Computed values

DFT-PBEsol gives a (001) slab of Sm3Co2Ge3 (samarium cobalt germanide) (Cmcm, no. 63) (spin-unpolarized) a specific surface energy of 1.12 J/m2. r2SCAN+rVV10 gives ZnInAsSe (R3m) a shear elastic modulus of 28 GPa and a tensile modulus of 72 GPa.